Calculated properties

Ta at the Σ5 symmetric tilt grain boundary on the (310) plane with [001] tilt axis in fcc Cu, substitutional at a Cu site 2.7 Å from the GB plane, one solute per 0.81 nm² by r²SCAN (remark: this method missed its lab check) -> segregation energy relative to a substitutional site in bulk Cu (negative = favorable segregation) -0.26 eV